Calculated properties

Q: What does r2SCAN give for Sc2W3Si4 in Pnma, #62?
A: The states at the Fermi level is 0.30 per eV per atom.

Task: estimate the r2SCAN result for CaLa2Ag2 in P4/mbm.
Answer: states at the Fermi level 1.32 per eV per atom

Q: What does r2SCAN give for SrPd4Ga2 in P42/mnm?
A: The states at the Fermi level is 0.43 per eV per atom.

Task: estimate the r2SCAN result for Sc2Pt3AuSi4 in P-4m2, #115.
Answer: states at the Fermi level 0.36 per eV per atom

Task: estimate the r2SCAN result for Sc3Hf5N8 in R-3m, #166.
Answer: states at the Fermi level 0.23 per eV per atom

Q: What does r2SCAN give for CaMg2Ag2 in I4/mmm, #139?
A: The states at the Fermi level is 0.46 per eV per atom.

Q: What does r2SCAN give for Zr4PtAu in P4/mcc?
A: The states at the Fermi level is 0.94 per eV per atom.

Q: What does r2SCAN give for HfTiMn in Amm2?
A: The states at the Fermi level is 0.99 per eV per atom.

Task: estimate the r2SCAN result for ScHfIr6 in P4/mmm, #123.
Answer: states at the Fermi level 0.99 per eV per atom

Task: estimate the r2SCAN result for BaAu11Ge in C2/m.
Answer: states at the Fermi level 0.25 per eV per atom

Task: estimate the r2SCAN result for La3MnAl3Si2 in P-62m.
Answer: states at the Fermi level 0.39 per eV per atom

Q: What does r2SCAN give for ErZnAl in P63/mmc?
A: The states at the Fermi level is 0.60 per eV per atom.

Q: What does r2SCAN give for Hf2Mn3Ni in R-3m, #166?
A: The states at the Fermi level is 0.66 per eV per atom.

Task: estimate the r2SCAN result for Zr3TiC2Sb2 in P3m1.
Answer: states at the Fermi level 0.54 per eV per atom

Task: estimate the r2SCAN result for LaPt4In in Cmmm, #65.
Answer: states at the Fermi level 0.32 per eV per atom

Task: estimate the r2SCAN result for Sc3Cu9Ga2 in Immm, #71.
Answer: states at the Fermi level 0.47 per eV per atom

Q: What does r2SCAN give for ScMgB4 in Immm, #71?
A: The states at the Fermi level is 0.17 per eV per atom.

Task: estimate the r2SCAN result for Mg6PtAu5 in Immm, #71.
Answer: states at the Fermi level 0.28 per eV per atom

Task: estimate the r2SCAN result for Ti2Pd3Cu3 in R32, #155.
Answer: states at the Fermi level 0.49 per eV per atom

Task: estimate the r2SCAN result for SrMg4Cu in Pmma.
Answer: states at the Fermi level 0.48 per eV per atom

Task: estimate the r2SCAN+U result for Bi2Cu3O8 in P2_1/c, #14.
Answer: states at the Fermi level 0.34 per eV per atom

Task: estimate the r2SCAN result for W2Mo in Fmmm.
Answer: states at the Fermi level 0.42 per eV per atom

Task: estimate the r2SCAN result for VFePdPt in I-4m2, #119.
Answer: states at the Fermi level 0.63 per eV per atom

Task: estimate the r2SCAN+rVV10 result for Cs2BaZnBi2 in Pmc2_1, #26.
Answer: states at the Fermi level 0.022 per eV per atom